[r²SCAN] zirconium titanium vanadium oxide Zr₇TiV₁₆O₅₆ (R3̄, rhombohedral): bulk modulus B = 25 GPa